crystal & space group & case & functional & remark & result & experiment \\
\hline
hexagonal CrNbPt6 & P-6m2 & - & r²SCAN & - & elastic tensor component C33 379.8 GPa; elastic tensor component C44 63.29 GPa; maximum site-projected spin moment 3.362 μB; Poisson's ratio from the Hill-averaged bulk and shear moduli 0.349; longitudinal wave velocity of the polycrystalline aggregate 4.518 km/s; transverse acoustic velocity v_T in polycrystalline form 2.174 km/s & - \\
trigonal CoMn & P-3m1 & - & HSE & - & computed band gap E_g 0.00 eV & - \\
orthorhombic AgCuSb2Se4 & Pmn21 & - & B3LYP & - & computed direct gap E_g,dir 1.627 eV & - \\
hcp aluminum & - & +1.6% uniaxial deformation along [0001], cell otherwise fixed & HSE & - & computed band gap E_g 0.00 eV & unstrained Al (Fm-3m): band gap = 0 eV (a metal, no gap) \\
Fe2Cu4InGa & P4/mmm & - & PBEsol+DMFT & - & largest screened d-shell local moment in the paramagnetic phase 2.191 μB; highest instantaneous on-site magnetic moment of the d electrons 2.462 μB & - \\
hexagonal CeF6K2 & P-62m & - & HSE06+BSE & doubtful & exciton binding energy (lowest direct state) 2.632 eV; E_X (lowest bright state) 2.000 eV & - \\
γ-tungsten(VI) oxide & - & strained +1.5% in shear between [010] and [001] & HSE & - & avg. NN distance r_NN 1.778 Å; d_min(O–first shell) 1.760 Å; largest O–ligand distance in the first coordination shell 1.963 Å & - \\
trigonal Al2C4Ti3W3 & P3m1 & - & DFT-LDA & - & computed band gap E_g 0.00 eV & - \\
Li2BaNb2O7 & I4/mmm & - & MACE-MPA-0 (machine-learned potential) & - & E_f -2.74 eV per atom & - \\
rhombohedral NaRhSe2 & R-3m & - & GGA-PBEsol & - & average volume per atom 20.1 Å^3/atom & - \\
trigonal CaGeO6Se & P312 & - & r²SCAN & - & bulk elastic modulus 130 GPa & - \\
rhombohedral CoSiV & R-3m & - & HSE & - & E_f -0.04 eV per atom & - \\
MnAu2Sn & Fm-3m & +1.5% uniaxial strain along [111] & MS1 & - & computed band gap E_g 0.00 eV & - \\
Ni3Au8 & C2/m & - & r²SCAN & - & computed band gap E_g 0.00 eV & - \\
Ag2PbSiO4 & I-4 & at 12 GPa & HSE & - & average volume per atom 13.1 Å^3/atom & - \\
orthorhombic carbon disulphide & Cmce & -2.4% (001) biaxial strain, out-of-plane dimension fixed & DFT-LDA & doubtful: it relaxed to a cell whose proportions differ from the given one's by over 8% & ⟨σ_∥⟩ (tension positive) -0.658 GPa & - \\
orthorhombic GeIr2Si3Ti4 & Amm2 & - & PET-OMat-S (machine-learned potential) & - & average volume per atom 15.0 Å^3/atom & - \\
romarchite (stannous oxide) & - & under uniaxial strain of -2.4% in the [110] direction & r²SCAN+D3(BJ) & - & electronic DOS in a window of about ±0.2 eV centered on the Fermi energy 0.039 states/eV per atom; strain energy per atom 6.161 meV/atom; uniaxial stress σ (positive in tension) -4.748 GPa & - \\
V3Rh & Pm-3n & - & SCAN & doubtful: it includes the strain energy of another functional's geometry & E_f -0.44 eV per atom & - \\
CuAlOSe & P4/nmm & - & LDA+U & - & electronic DOS in a window of about ±0.2 eV centered on the Fermi energy 0.228 states/eV per atom & - \\
rhombohedral Cs3H3MoO3 & R3 & under uniaxial strain of +2% in the [1-100] direction & HSE06+BSE & - & exciton binding energy (lowest direct state) 1.790 eV; E_X (lowest bright state) 2.760 eV & - \\
Rb2SrCaAsP & Pm & +3% uniaxial strain along [100] & r²SCAN & doubtful & orientationally averaged effective hole mass (harmonic average) 1.231 m_e & - \\
tetragonal As3MnNi4Y2 & P-4m2 & - & MS1 & doubtful: it includes the strain energy of another functional's geometry & E_f -0.78 eV per atom & - \\
hexagonal Mo6P4Zr & P-6m2 & fixed ZrFe6P4 cell & r²SCAN & - & avg. NN distance r_NN 2.250 Å; mean first-shell distance at the Mo site 2.493 Å & - \\